Calculated properties

Compound, Space group, Theory, Result
tetragonal ZnCo₅Nb₂B₂, No. 127, r2SCAN, minimum cobalt–boron bond distance d_min 2.04 Å; minimum cobalt–zinc bond distance d_min 2.48 Å; minimum niobium–boron bond distance d_min 2.50 Å
cubic AlRuCrTi, No. 216, r2SCAN, minimum chromium–aluminum bond distance d_min 2.64 Å; minimum titanium–chromium bond distance d_min 2.64 Å; minimum titanium–ruthenium bond distance d_min 2.64 Å
monoclinic Nb₂Gd₄Na₂K₂O₁₃, No. 15, r2SCAN, minimum niobium–oxygen bond distance d_min 1.84 Å; minimum sodium–oxygen bond distance d_min 2.26 Å; minimum gadolinium–oxygen bond distance d_min 2.32 Å; minimum potassium–oxygen bond distance d_min 2.79 Å
hexagonal Al₃FeNb₂, No. 194, r2SCAN, minimum iron–aluminum bond distance d_min 2.50 Å; minimum niobium–aluminum bond distance d_min 2.94 Å
monoclinic Bi₄Zr₇, No. 12, r2SCAN, minimum zirconium–bismuth bond distance d_min 2.92 Å
tetragonal AuPd₅Ge, No. 123, r2SCAN, minimum palladium–germanium bond distance d_min 2.48 Å; minimum palladium–gold bond distance d_min 2.82 Å
monoclinic PaNiCd₂O₆, No. 12, r2SCAN+U, minimum nickel–oxygen bond distance d_min 1.88 Å; minimum protactinium–oxygen bond distance d_min 2.10 Å; minimum cadmium–oxygen bond distance d_min 2.17 Å
hexagonal CaTlP₃O₉, No. 188, r2SCAN, minimum phosphorus–oxygen bond distance d_min 1.49 Å; minimum calcium–oxygen bond distance d_min 2.32 Å; minimum thallium–oxygen bond distance d_min 2.91 Å
monoclinic NbBr₃Cl, No. 12, r2SCAN+rVV10, minimum niobium–chlorine bond distance d_min 2.43 Å; minimum niobium–bromine bond distance d_min 2.46 Å
monoclinic Ag₂RhSr₅, No. 15, r2SCAN, minimum strontium–rhodium bond distance d_min 2.95 Å; minimum strontium–silver bond distance d_min 3.23 Å
Ca2Pt4Al3, Cmce, r2SCAN, minimum platinum–aluminum bond distance d_min 2.53 Å; minimum calcium–platinum bond distance d_min 2.96 Å
triclinic C₁₇H₈AgF₃N₂O₃S, No. 2, r2SCAN+rVV10, minimum carbon–hydrogen bond distance d_min 1.08 Å; minimum carbon–nitrogen bond distance d_min 1.15 Å; NN C–C separation 1.21 Å; minimum carbon–fluorine bond distance d_min 1.33 Å; minimum oxygen–sulfur bond distance d_min 1.45 Å; minimum silver–nitrogen bond distance d_min 2.11 Å
orthorhombic NaSi₂O₄(OH)·H₂O, No. 43, r2SCAN, minimum hydrogen–oxygen bond distance d_min 0.97 Å; minimum silicon–oxygen bond distance d_min 1.58 Å; minimum sodium–oxygen bond distance d_min 2.31 Å
monoclinic Cd₂ThBa₂Sb₄, No. 12, r2SCAN+rVV10, minimum cadmium–antimony bond distance d_min 2.84 Å; minimum thorium–antimony bond distance d_min 3.18 Å; minimum barium–antimony bond distance d_min 3.56 Å
orthorhombic Zn₅Cu₅Sr₂, No. 47, r2SCAN, NN Cu–Cu separation 2.53 Å; minimum copper–zinc bond distance d_min 2.55 Å; minimum strontium–copper bond distance d_min 3.09 Å
orthorhombic MgCuO₂, No. 65, r2SCAN, minimum copper–oxygen bond distance d_min 1.85 Å; minimum magnesium–oxygen bond distance d_min 2.01 Å
triclinic GaFeY₄, No. 2, r2SCAN, NN Fe–Fe separation 2.45 Å; minimum yttrium–iron bond distance d_min 2.81 Å; minimum yttrium–gallium bond distance d_min 3.03 Å
monoclinic Al₄InCuSe₈, No. 5, r2SCAN, minimum aluminum–selenium bond distance d_min 2.36 Å; minimum copper–selenium bond distance d_min 2.44 Å; minimum indium–selenium bond distance d_min 2.60 Å
cubic Ba₆Na₁₆N, No. 229, r2SCAN, minimum barium–nitrogen bond distance d_min 2.82 Å; NN Na–Na separation 3.55 Å
Ti4MoSe4, I4/m, r2SCAN, minimum titanium–selenium bond distance d_min 2.60 Å; minimum molybdenum–selenium bond distance d_min 2.71 Å
monoclinic GaPt₃Mn₂, No. 12, r2SCAN, minimum manganese–platinum bond distance d_min 2.67 Å; minimum platinum–gallium bond distance d_min 2.67 Å
triclinic C₄₂H₂₄N₄, No. 2, r2SCAN+rVV10, minimum carbon–hydrogen bond distance d_min 1.08 Å; minimum carbon–nitrogen bond distance d_min 1.16 Å; NN C–C separation 1.36 Å
monoclinic Zr₅HfC₄, No. 12, r2SCAN, minimum zirconium–carbon bond distance d_min 2.25 Å; minimum hafnium–carbon bond distance d_min 2.35 Å
TaNb6Pt, Pm-3, r2SCAN, NN Nb–Nb separation 2.61 Å; minimum niobium–platinum bond distance d_min 2.92 Å; minimum tantalum–niobium bond distance d_min 2.92 Å